Crystal & System & Method & Remark & Result \\
\hline
Si(001)-(2×1) with SB steps lacking rebonded edge atoms and H passivation away from the reaction site & reaction B2H6(g) → BH3* + BH3(g) (dissociative adsorption) at two neighbouring atoms of a step's edge (bare Si and bare Si), 4.73 nm² surface cell & r2SCAN+rVV10 & this method missed its lab check on barriers; a spin crossing wasn't calculated; no saddle was found & surface reaction barrier from the adsorbed reactant, E_act 1.29 eV; ΔE‡_overall, largest rise from any state to a subsequent one, desorption step included 1.29 eV \\
α-quartz SiO2(0001) with 9.7 geminal silanols per nm² & etch step (*O)SiF3 + MeOH(g) → *OH + SiF3(OCH3)(g) (MeOH breaking the last Si-O back bond; once the site has reacted with 1 HF), 1.44 nm² cell & r2SCAN+rVV10 & this method missed its lab check on barriers & E(TS) − E(adsorbed reactants) 1.23 eV; barrier height relative to the separated reactants 0.54 eV; reverse activation barrier with respect to the adsorbed final state 0.63 eV; ΔE_overall (maximum of later-state minus earlier-state energy, incl. desorption) 1.23 eV \\